Task: estimate the HSEsol result for Cu$_{2}$SiTe$_{3}$ in Cc, monoclinic.
Answer: magnetization M 0.00 Bohr magnetons per atom